Computed values

## CoFe4 (space group P-1, triclinic), on the lattice of CoCu4
PBEsol results
remark: doubtful
density of states within about 0.4 eV of the Fermi energy: 1.683 states/eV per atom
spin polarisation near the Fermi level: 6.27 %
highest spin magnetic moment among all atomic sites: 1.971 Bohr magnetons

## Pb2AlNbO6 (space group P4/mmm)
PBE results
remark: without LO-TO splitting
top zone-centre optical mode: 682 cm-1

## TiSn2GeO8 (space group P-1, triclinic)
HSE06 results
computed min. direct gap: 3.903 eV

## ordered Sn0.25Si0.75C (space group Amm2, orthorhombic)
PBEsol results
remark: doubtful
ε_∞ (isotropic average): 7.846

## GaAl3O6 (space group R32)
revTPSS results
remark: doubtful: it includes the strain energy of another functional's geometry
energy relative to the R3 ordering: 7.656 meV per atom

## Ge2BiSbTe5 (space group R3m)
r²SCAN+rVV10 results
remark: doubtful: the gap is so narrow that the bands may be inverted
hole eff. mass (directional harmonic avg.): 0.515 m_0

## ordered In0.5Ga1.5O3 (space group Cm, monoclinic), at 12 GPa
PET-OMAD-S (machine-learned potential) results
V/N: 10.2 Å^3/atom

## VPdNi (space group Imm2, orthorhombic)
PET-OMat-S (machine-learned potential) results
minimum optical phonon frequency ω_min at the Γ point (imaginary modes negative): 149.6 cm-1